First-principles data

compound & space group & system & method & conduction-electron plasma energy [eV] \\
\hline
orthorhombic Re$_4$W$_3$Al$_4$NaO$_{27}$ & Pmc2$_1$ & wavelength: 633, thickness: 10 & r2SCAN, from the optical spectrum & 2.95 \\
tetragonal BaTeF & P4/nmm & - & r2SCAN, from the optical spectrum & 5.08 \\
triclinic TaHg$_4$Bi$_2$F$_{12}$ & P1 & wavelength: 633, thickness: 10 & r2SCAN+rVV10, from the optical spectrum & 3.60 \\
orthorhombic Y$_2$Ge$_3$ & Immm & - & r2SCAN, from the optical spectrum & 3.86 \\
cubic InCa$_2$Sb$_{13}$ & Fm$\bar{3}$m & - & r2SCAN+rVV10, from the optical spectrum & 4.69 \\
cubic Lu$_7$SbSe$_7$ & F$\bar{4}$3m & - & r2SCAN, from the optical spectrum & 3.88 \\
orthorhombic YGe$_2$ & Cmcm & - & r2SCAN, from the optical spectrum & 5.34 \\
Sc3Zr2N5 & I4/mmm & - & r2SCAN+rVV10, from the optical spectrum & 5.79 \\
K3SrSi8 & P6/mmm & - & r2SCAN, from the optical spectrum & 4.52 \\
NaCl-type zirconium monoarsenide & - & - & r2SCAN+rVV10, from the optical spectrum & 6.17 \\
tetragonal ordered CaNdTe$_{0.5}$Se$_{1.5}$ & I4/mmm & - & r2SCAN, from the optical spectrum & 4.44 \\
hexagonal RuB (ruthenium monoboride) & P$\bar{6}$m2 & - & r2SCAN, from the optical spectrum & 5.98 \\
cubic Pb$_3$InCa$_4$ & Im$\bar{3}$m & - & r2SCAN, from the optical spectrum & 6.48 \\
Ca11Bi2O11 & I4/mmm & - & r2SCAN, from the optical spectrum & 4.20 \\
cubic Co$_2$LaSr$_3$H$_{12}$ & Pn$\bar{3}$m & wavelength: 555, thickness: 200 & r2SCAN, from the optical spectrum & 1.23 \\
trigonal Mg$_2$DyS$_3$ & P$\bar{3}$m1 & - & r2SCAN+rVV10, from the optical spectrum & 3.56 \\
La3Mg2P2Se2 & R-3m & - & r2SCAN+rVV10, from the optical spectrum & 3.66 \\
orthorhombic Tb$_3$PS$_2$ & Immm & - & r2SCAN, from the optical spectrum & 5.54 \\
V3RhN & Pm-3m & - & r2SCAN, from the optical spectrum & 3.88 \\
tetragonal Ge$_2$TeSe$_2$ & P4/nmm & - & r2SCAN, from the optical spectrum & 4.21 \\
tetragonal La$_2$Sr$_3$O$_5$ & I4/mmm & - & r2SCAN, from the optical spectrum & 2.91 \\
Na4AuO & Cmcm & - & r2SCAN, from the optical spectrum & 2.24 \\
tetragonal TaY$_4$N$_5$ & I4/m & - & r2SCAN, from the optical spectrum & 4.59 \\
trigonal Rb$_9$Cs$_8$O$_4$ & P$\bar{3}$ & wavelength: 633, thickness: 10 & r2SCAN, from the optical spectrum & 2.55 \\
SrY3Te4 & R-3m & - & r2SCAN, from the optical spectrum & 3.95 \\
tetragonal LaCaC$_4$ & I4$_1$/amd & - & r2SCAN, from the optical spectrum & 3.61 \\
SrCuPH & P4/nmm & - & r2SCAN+rVV10, from the optical spectrum & 3.64 \\
hexagonal Ag$_8$Ba$_3$ & P$\bar{6}$m2 & - & r2SCAN, from the optical spectrum & 3.77 \\
rhombohedral Cu$_7$Li$_{22}$Ge$_7$Te$_4$ & R3m & - & r2SCAN+rVV10, from the optical spectrum & 3.67 \\
tetragonal Ga$_9$Zn$_3$O$_{16}$ & P$\bar{4}$m2 & - & r2SCAN, from the optical spectrum & 2.50 \\
tetragonal BiInK & P4/nmm & - & r2SCAN+rVV10, from the optical spectrum & 4.04 \\
orthorhombic Pt$_2$S$_5$ & Pmmm & - & r2SCAN+rVV10, from the optical spectrum & 3.37 \\